Calculated properties

Task: estimate the transition-state theory on r2SCAN+rVV10 result for the reaction MoCl5 → MoCl4* + Cl* at a full inhibitor layer of acetylacetone (enol) (bound by Hacac → C5H7O2* + ½ H2; 2.5 per nm²) on clean Ru(0001) surface (1.57 nm² cell, gas at 10 Pa) (remark: not checked against measurements; from a constrained structure, not a true saddle; the adsorbed precursor is ionized, so this holds only at about one per cell; the inhibitors move aside, over an unknown barrier; the rate leaves out the wait in a deeper state, so may be far too fast; the top may be a constrained point on the way into the layer; with estimated vibrations).
Answer: Arrhenius activation energy of the reaction from the adsorbed state (400 °C) 0.54 eV and log10 of the prefactor of the reaction from the adsorbed state in s⁻¹ (400 °C) 11.8

Q: What does transition-state theory on rev-vdW-DF2//r2SCAN+rVV10 give for the reaction [C5H7O2]* + HfCpCl3 → Cl* + [C5H7O2]Hf(C5H5)Cl2* (HfCpCl3 = trichloro(cyclopentadienyl)hafnium) at a full inhibitor layer of acetylacetone (enol) (bound by Hacac + OH* → C5H7O2* + H2O; 3.3 per nm²) on non-crystalline HfO2 with 6.7 surface OH groups per square nanometer (1.19 nm² cell, gas at 10 Pa) (remark: not checked against measurements; from a constrained structure, not a true saddle; in the adsorbed product the ligand only bridges to the surface; one patch of a glass that a learned potential made; the true top may be higher; with estimated vibrations)?
A: The log10 of the reverse rate constant in s⁻¹ (250 °C) is 2.5.

Task: estimate the transition-state theory on r2SCAN+rVV10 result for the reaction InMe3 → InMe2* + Me* (InMe3 = trimethylindium) at a full inhibitor layer of butanethiol (bound by BuSH → C4H9S* + ½ H2; 5.6 per nm²), less one molecule per cell, on clean (100)-oriented TiN surface (1.78 nm² cell, gas at 10 Pa) (remark: not checked against measurements; from a constrained structure, not a true saddle; its electronic state is in doubt; other bonds change too; the inhibitors move aside, over an unknown barrier; the product can fall back, so it assumes a further step that takes 1 s; the reference layer relaxed to a lower form; the top may be a constrained point on the way into the layer; with estimated vibrations).
Answer: log10 of the net rate per site in s⁻¹, ignoring competing reactions (150 °C) -14.0, log10 of the net rate per site in s⁻¹, ignoring competing reactions (250 °C) -14.1 and log10 of the net rate per site in s⁻¹, ignoring competing reactions (350 °C) -14.1

Q: What does transition-state theory on ωB97M-V//r2SCAN+rVV10 give for the reaction CCTBA → Co2(CO)5(C6H10)* + CO (CCTBA = dicobalt hexacarbonyl tert-butylacetylene) on methylated a-SiO2 (SiOCH model) with 2.8 Si-CH3 and 1.4 OH per nm² (1.45 nm² cell, gas at 10 Pa) (remark: r2SCAN+rVV10 missed its lab check on sticking probabilities; from a constrained structure, not a true saddle; its electronic state is in doubt; one patch of a glass that a learned potential made; the slab may have a lower form; with estimated vibrations)?
A: The Arrhenius activation energy of the reaction from the adsorbed state (250 °C) is 1.31 eV, the log10 of the rate constant of the reaction from the adsorbed state in s⁻¹ (250 °C) is -1.2 and the log10 of the reaction probability per collision (250 °C) is -12.9.

Task: estimate the optB88-vdW//r2SCAN+rVV10 result for the reaction Hf(NMe2)4 → C8H23HfN4* + H* (by C-H scission; Hf(NMe2)4 = tetrakis(dimethylamido)hafnium) at a full inhibitor layer of phenol (bound by phenol → C6H5O* + ½ H2; 2.7 per nm²), less one molecule per cell, on clean W(110) surface (1.48 nm² cell) (remark: not checked against measurements; an unconfirmed saddle; its electronic state is in doubt).
Answer: activation barrier (from the adsorbed state) 0.72 eV

Task: estimate the r2SCAN+rVV10 result for the reaction Co(CO)3(NO) → O* + C3CoNO3* on bare Cu(111) (0.88 nm² cell).
Answer: zero-point correction to the transition-state energy (relative to the separated reactants) -0.09 eV

Task: estimate the r2SCAN+rVV10 result for the reaction Ru(cymene)(chd·H)* + H2 → Ru(chd·H)(H2)* + cymene (with the co-reactant's H-H bond parted) on amorphous Si3N4 with 4.3 NH2 and 4.3 NH per nm², carrying the product of N-H* + Ru(cymene)(chd) → N-Ru(cymene)(chd·H)* (1.16 nm² cell) (remark: crowded by its periodic images; one patch of a glass that a learned potential made; the reference surface relaxed to a lower form; the saddle covers only part of the step; the slab has a lower form; the surface rearranged as it relaxed).
Answer: Bader charge of the reacting Ru atom at the transition state 0.81 e